{"formula": "Mn₄NiCu₅", "sg": "P3m1", "xc": "DFT-r2SCAN", "remark": "not the ground state; doubtful", "mean atomic volume [Å³/atom]": 12.8}
{"formula": "PbHg₄S₃Te₂", "sg": "I4/mmm", "xc": "DFT-PBEsol", "formation energy per atom [eV/atom]": -0.13}
{"formula": "C₆H₂Cl₄", "sg": "P2₁/c", "xc": "DFT (LDA)", "remark": "doubtful: it includes the strain energy of another functional's geometry", "formation energy per atom [eV/atom]": -0.12}
{"formula": "Al₆GaP₄As₃", "sg": "R3m", "xc": "DFT-r2SCAN", "formation energy per atom [eV/atom]": -0.66}
{"formula": "Ta4Pt5", "sg": "I4/mmm", "xc": "DFT-HSE06", "calculated E_g [eV]": 0.00}
{"formula": "Sc₆PSb₅", "sg": "C2/m", "xc": "PET-MAD-S 1.6 (machine-learned potential)", "bulk modulus K [GPa]": 71}
{"formula": "TaMoN2", "sg": "Pmm2", "case": "Pmm2 order with 50% unlike pairs", "xc": "HISS", "calculated E_g [eV]": 0.00}
{"formula": "Y₃Zn₂Ga", "sg": "P3̄m1", "xc": "SevenNet-0 (machine-learned potential)", "lowest zone-center optical phonon frequency (negative if imaginary) [cm-1]": 74.86}
{"formula": "C7H3F2N", "sg": "P21/m", "case": "at 3 GPa", "xc": "PBEsol0", "calculated E_g [eV]": 4.95}
{"formula": "MoRuCoAl₉", "sg": "R3", "xc": "DFT-r2SCAN", "calculated E_g [eV]": 0.00}
{"formula": "KNbS2", "sg": "P-6m2", "xc": "DFT-PBEsol", "θ_D from the mean sound velocity [K]": 421.1}
{"formula": "PtAu₄Mg₄", "sg": "I4/mmm", "xc": "PET-MAD-S 1.6 (machine-learned potential)", "mean atomic volume [Å³/atom]": 17.1}